Simulation summary

According to r²SCAN+rVV10, AlMe3 adsorbed on GaN(10-10), with one F on each top Ga and one H on each top N (molecularly adsorbed at 1.01 per nm²) (remark: at best metastable, as a reacted form is lower in r2SCAN+rVV10) has a deformation energy of the surface of 0.12 eV, a deformation energy of the adsorbate of 0.25 eV, an interaction energy of the deformed adsorbate and surface of -1.51 eV and a nonlocal dispersion term of the adsorption energy of -0.37 eV.
At the r²SCAN+rVV10 level, wurtzite GaN doped with 16.7% Lu on the cation sites (zero stress, single Ga40Lu8N48 SQS, homogeneous polarization switching via the nonpolar h-BN-like phase) shows a mean travel of the anions relative to the cations of 1.242 Å and an effective charge of an anion over its travel of -2.99 e.